We ran HSE06+D3 on BiF24P7Pt2 (space group R3m, No. 160) and found that its theoretical Eg (with SOC) is 3.96 eV, its density is 3.66 g/cm³ and its energy relative to competing phases is 108 meV/atom.
When a (001) slab of GaI3In (space group P2_1/c, No. 14) is calculated with r2SCAN+rVV10, the surface formation energy is 0.17 J/m^2.
When a (001) slab of O14V2W3 (space group P1, No. 1) is calculated with band alignment in G0W0 (on r2SCAN's bands), the G₀W₀ ionisation potential (IP) is 9.77 eV and the EA (G0W0, most stable surface) is 6.72 eV.
We ran r²SCAN on a (0001) slab of Al19Pt8Y3 (space group P6_3/mmc, No. 194) and found that its vacuum work function is 4.39 eV.
When HgZn3Si21P3 (space group P-3m1) is calculated with r2SCAN+rVV10, the elongation of the Wulff shape is 1, the flatness of the equilibrium crystal habit is 5.13, the relative area of the most exposed facet family in the Wulff construction is 73 %, the area-averaged γ of the equilibrium crystal shape (ECS) is 0.58 J/m^2 and the energy of formation for a particle 5 nanometres in size is 0.099 eV atom⁻¹.
When Al2CoSiTi2 (space group Cmcm, No. 63) is calculated with r²SCAN, the volume is 14.1 Å³/atom.
We ran r2SCAN+U on Mg10Ni3O16 (space group C2/m) and found that its density is 3.94 g/cm³ and its energy relative to competing phases is 12 meV/atom.
When a (001) slab of Ag32F40InLi7 (space group P-4, No. 81) is calculated with r²SCAN (remark: perhaps lowered by a distortion), the surface formation energy is 0.45 J/m^2.
When Al5Rh2 (space group Ibam, No. 72) is calculated with r²SCAN, the density is 5.48 g/cm³, the energy relative to competing phases is 109 meV/atom, the crystal binding energy relative to isolated atoms is 4.81 eV atom⁻¹ and the total density of states (TDOS) at EF is 0.29 per eV per atom.
When LaPd5 (space group P6/mmm, No. 191) is calculated with r2SCAN with the RPA's correction, the mean energy of a vacancy set including the random-phase approximation correction is 1.39 eV.
We ran r²SCAN on As2O13Zr4 (space group C2, No. 5) and found that its formation energy per atom is -2.70 eV atom⁻¹.
We ran r2SCAN+rVV10 on a (110) slab of GeO6SSe (space group P2_13, No. 198) and found that its surface formation energy is 0.99 J/m^2.
We ran r²SCAN on FeNiAl2 (space group P4/mmm) and found that its density is 5.88 g/cm³, its energy relative to competing phases is 14 meV/atom, its crystal binding energy relative to isolated atoms is 4.60 eV atom⁻¹ and its total density of states (TDOS) at EF is 0.35 per eV per atom.
We ran HSE06 on MgMo2O7 (space group Pa-3) and found that its theoretical bandgap energy is 5.11 eV.
When the (110) surface of MgSiB2 (space group P42/mmc) is calculated with r²SCAN, the surface formation energy is 1.37 J/m^2.
When Al2W3N6 (space group P63/mcm) is calculated with HSE06, the theoretical direct gap Eg^dir is 1.62 eV and the theoretical Eg (with SOC) is 0.88 eV.
When orthorhombic LaYO3 (space group Pnma) is calculated with r²SCAN, the formation energy per atom is -3.77 eV atom⁻¹.
We ran r2SCAN+rVV10 on GeHgLi2Te4 (space group I-42m, No. 121) and found that its theoretical bandgap energy is 0.81 eV.
When Hf4MgMoN6 (space group C2/m, No. 12) is calculated with r²SCAN, the shear modulus is 158 GPa and the elastic modulus (E) is 396 GPa.
When N4ScTi4 (space group I4/m, No. 87) is calculated with r²SCAN, the formation energy per atom is -1.82 eV atom⁻¹.
We ran r2SCAN+rVV10 on Bi2Se4Sr (space group Pnma, No. 62) and found that its total magnetic moment per atom is 0.00 Bohr magnetons per atom.
When LaSe2 (space group P21/c) is calculated with the study of doping limits (r2SCAN+rVV10, against HSE06's band edges), the p-type doping limit relative to the valence band maximum is -0.71 eV.
When Mg2O4Si (forsterite, Pnma) is measured, the optical gap is 7.5 eV (single crystal, onset of absorption, possibly excitonic, band gap may be higher, optical transmission). We ran HSE06 on spinel Mg2O4Si and found that its theoretical direct gap Eg^dir is 7.04 eV.
We ran r2SCAN+rVV10 on stannite-type CoCu2S4Si and found that its formation energy per atom is -0.56 eV atom⁻¹.